Calculated properties

- HfGeO4 [Cmmm, #65], on the lattice of TiGeO4: DFT-PBE computed smallest direct gap 2.118 eV
- Hg2Cd3S3Se2 [R3m, #160], -0.5% biaxial strain in the (0001) plane: Stillinger-Weber (force field) (remark: without LO-TO splitting) top optical phonon 370 cm-1
- AlGaIn4P6 [Cm, #8]: DFT-PBEsol shortest distance from Ga to its first shell of neighbours 2.393 Å, longest distance from Ga to its first shell of neighbours 2.398 Å
- YGdGe2 [Amm2, #38], +1% biaxial strain in the (100) plane: PET-OMat-S (machine-learned potential) volume 24 Å³/atom